{"compound": "adsorbed oxygen on a single-layer Ru skin on Ir(111) (slab strained by +7.5%)", "method": "PET-MAD (a learned potential)", "O adsorption energy at 1/4 ML coverage [eV]": -4.34, "differential adsorption energy of oxygen on going from 1/4 to 1/2 monolayer [eV]": -3.71, "ΔE_ads(O, 1/2 → 1 ML) [eV]": -2.81, "ω_⊥ of adsorbed O at θ = 1/4 ML [cm⁻¹]": 400}
{"compound": "-3%-strained ruthenium (0001) surface with adsorbed O atoms", "method": "r2SCAN (our DFT code, four layers)", "O adsorption energy at 1/4 ML coverage [eV]": -2.81}
{"compound": "adsorbed oxygen on a single-layer Ir skin on Pd(111) (slab strained by -3%)", "method": "RPA (VASP)", "O adsorption energy at 1/4 ML coverage [eV]": -1.76, "differential adsorption energy of oxygen on going from 1/4 to 1/2 monolayer [eV]": -1.36}
{"compound": "oxygen on a monolayer of Ag on Au on Ag(111) at +0.5% strain", "method": "the mean of r2SCAN and BEEF-vdW", "O adsorption energy at 1/4 ML coverage [eV]": -0.48, "work function change at 1/4 ML [eV]": 1.06, "energy change ΔE for reversing the order of the top two layers beneath an oxygen adlayer [eV per atom]": 0.13}